Q: What does rev-vdW-DF2 give for C replacing one Rh atom at a depth of 3.3 Å in Si-terminated RhSi(011) (MnP structure) (lattice parameters b < a < c, C moves off the lattice site on relaxation) (remark: a whole plane shifted sideways, so it may depend on the slab's size)?
A: The height h of C above the top atoms of the bare surface is -3.53 Å, the off-centre displacement of the carbon atom is 1.02 Å, the closest carbon–silicon contact distance is 1.86 Å, the closest carbon–rhodium contact distance is 2.22 Å, the QTAIM charge of C is -2.36 e and the max. host atom displacement is 1.17 Å.

Task: estimate the rev-vdW-DF2 result for subsurface interstitial C under the Si-terminated Mo3Si(110) surface (1.5 C atoms/nm², most stable site 2.15 to 4.3 Å deep).
Answer: height h of C above the top atoms of the bare surface -3.89 Å, closest carbon–silicon contact distance 1.77 Å, closest carbon–molybdenum contact distance 1.95 Å and QTAIM charge of C -1.76 e